Calculated properties

* YIF8 (P1): r2SCAN+rVV10 formation enthalpy -2.7 eV/atom
* SnGaBi₂Te₆ (P2₁/m, No. 11): r2SCAN+rVV10 formation enthalpy -0.3 eV/atom
* OsSr₃LiO₆ (R3̄c, No. 167): r2SCANh formation enthalpy -2.5 eV/atom
* Os₂Tm₅Te₂ (Cmce, No. 64): r2SCAN+rVV10 formation enthalpy -0.9 eV/atom
* potassium metavanadate (KVO₃) (Pbcm, No. 57): DFT-r2SCAN formation enthalpy -2.5 eV/atom [experimental value: formation enthalpy = -1170 kJ/mol (orthorhombic)]
* Zn₄Ba (I4/mmm, No. 139), nonmagnetic calculation: DFT-r2SCAN formation enthalpy -0.2 eV/atom
* FeWB (Pnma, No. 62): DFT-r2SCAN formation enthalpy -0.3 eV/atom
* FeCd₂AgTe₄ (I4̄2m, No. 121): r2SCAN+rVV10 formation enthalpy -0.2 eV/atom
* ilmenite-type calcium stannate: DFT-HSE06 formation enthalpy -2.3 eV/atom
* SnMnMg₂O₆ (R3, No. 146): r2SCAN+U+rVV10 formation enthalpy -2.4 eV/atom
* VScAsSe₂ (P2₁/m, No. 11): r2SCAN+rVV10 formation enthalpy -1.3 eV/atom
* Al₄Ni₃Tc₇V₇B₁₄ (Amm2, No. 38): DFT-PBEsol formation enthalpy -0.7 eV/atom
* MgSrPF (C2/m, No. 12): DFT-r2SCAN formation enthalpy -2.3 eV/atom
* Ag3Tc4O16 (P-4): DFT-r2SCAN formation enthalpy -1.2 eV/atom
* K4FeTe3 (P1): DFT-r2SCAN formation enthalpy -1.0 eV/atom
* In₂CuLiTe₄ (I4̄, No. 82): r2SCAN+rVV10 formation enthalpy -0.5 eV/atom
* spinel MgY₂S₄ (Fd3̄m, No. 227): DFT-r2SCAN formation enthalpy -2.2 eV/atom
* VBaC (P4/nmm, No. 129): DFT-r2SCAN formation enthalpy -0.2 eV/atom
* BiTeS4 (C2): r2SCAN+rVV10 formation enthalpy -0.1 eV/atom
* MnFeGe2 (Pmn21): DFT-r2SCAN formation enthalpy 0.0 eV/atom
* RhInSb2 (P21/c): r2SCAN+rVV10 formation enthalpy -0.3 eV/atom
* WTi₂CoN₅ (P1, No. 1): DFT-r2SCAN formation enthalpy -0.9 eV/atom
* ZrMnGeN₃ (P1̄, No. 2): DFT-r2SCAN formation enthalpy -0.8 eV/atom
* GaNiF₅ (C222₁, No. 20): r2SCAN+U formation enthalpy -2.6 eV/atom
* Be₃MgO₄ (Pmn2₁, No. 31): DFT-HSE06 formation enthalpy -2.8 eV/atom
* HfScLaO₅ (P2₁2₁2₁, No. 19): DFT-r2SCAN formation enthalpy -3.8 eV/atom
* SnAlAsO₄ (Pmc2₁, No. 26): r2SCAN+rVV10 formation enthalpy -2.1 eV/atom
* BeHgO₂ (P1, No. 1): r2SCAN+rVV10 formation enthalpy -1.6 eV/atom
* YAu3S3 (Pccm): r2SCAN+rVV10 formation enthalpy -0.8 eV/atom
* NiCsO₂ (C2/m, No. 12): DFT-r2SCAN formation enthalpy -1.3 eV/atom
* NiCuKF₆ (F4̄3m, No. 216): DFT-HSE06 formation enthalpy -2.2 eV/atom
* CrBi₂SbS₆ (P2₁/m, No. 11): r2SCAN+rVV10 formation enthalpy -0.6 eV/atom